Compound; Symmetry; Case; Method; Remark; one third of the trace of the ¹⁰¹Ru hyperfine tensor [MHz]; ¹⁰¹Ru anisotropic hyperfine constant b (A∥ = a + 2b) [MHz]
4H-silicon carbide; P6₃mc; Ru interstitial defect (Ruᵢ), 4H polytype, charge -1, spin 1/2, about C1 symmetry, nucleus: Ru with 4 C at 2.00 to 2.17 Å and 6 Si at 2.16 to 2.48 Å, part of the defect and with the most spin; r²SCAN on HSE06 geometries; "transition-metal guests' couplings missed their lab check; the orbital term is left out, and may be large"; 43.8; -14.9
α-Al2O3; R-3c; interstitial Ru, charge +1, spin 1/2, about Ci symmetry, nucleus: Ru with 6 O at 2.08 to 2.23 Å and 2 Al at 2.23 to 2.24 Å, part of the defect and with the most spin; PBEsol on HSE06 geometries; "transition-metal guests' couplings missed their lab check; the orbital term is left out, and may be large"; 6.64; -34.3
gallium nitride; -; Ru interstitial defect (Ruᵢ), charge +1, spin 1/2, about Cs symmetry, nucleus: Ru with 6 N at 2.21 to 2.50 Å and 6 Ga at 2.28 to 2.69 Å, part of the defect and with the most spin; r²SCAN on HSE06 geometries; "transition-metal guests' couplings missed their lab check; this charge is never the stable one; the orbital term is left out, and may be large"; 53.5; -27.3
rutile TiO2; P42/mnm; Ru on Ti's site, charge +2, spin 1, about C2 symmetry, nucleus: Ru with 6 O at 1.80 to 2.07 Å, part of the defect and with the most spin; PBEsol on HSE06 geometries; "transition-metal guests' couplings missed their lab check; the orbital term is left out, and may be large"; 43.8; -13.9